DFT results

ordered Na0.5Li0.5MgBN2 [C222] by RPA@r2SCAN -> formation energy referenced to the I-4m2 phases of LiMgBN2 and NaMgBN2 -1.787 meV/atom